Simulation summary

Calculations on an N vacancy with added F near the interface of Si3N4 on the polar faces of GaN (1.5 Å into the amorphous Si3N4 from interface 1, the Ga face, (0001), of GaN against Si3N4) with r²SCAN (remark: one site in one model; shallow levels aren't counted; the defect moves or rebonds away from this site) yield a q(EF = E_VBM), GaN of 2 e and an equilibrium charge state with EF at the conduction band edge of GaN of 0.00 e.